DFT results

PBEsol on r²SCAN+rVV10 geometries run on free-standing cubic (P-43m) HfO2(111) slab with 5 cation layers, H2O coverage of 2 per 44 Å² on each side (remark: the same calculation in r2SCAN+rVV10 missed its lab check; the film left that phase as it relaxed, and what it became depends on the search; the bare film was held to its symmetry) finished: integral adsorption energy per H2O, starting from the uncovered film (negative for exothermic uptake) = -1.489 eV
LDA on r²SCAN+rVV10 geometries run on free-standing (001) slab of polar orthorhombic (Pca21) ZrO2 with 6 cation layers, 1 O²⁻ relocated to the positive face from the negative face for every 53 Å², 1 by 2 surface cell, polar direction parallel to c (remark: not checked against measurements; rough, as the bare film leaves this phase) finished: energy change relative to the bare film per pair of surface charges added (negative = favorable) = 0.805 eV
one-shot HSE06 on r²SCAN+rVV10 orbitals and geometries run on free-standing (001) slab of polar orthorhombic (Pca21) Hf0.5Zr0.5O2 with 6 cation layers, polar axis c, Hf and Zr in alternate planes, with 1 × (O replaced by N on the positive face and H⁺ added on the negative face) per 26 Å² cell (remark: not checked against measurements; rough, as the bare film leaves this phase) finished: reaction energy ΔEr of the bare film with NH3, releasing H2O, per pair of charges placed on the faces (negative if exothermic) = 2.746 eV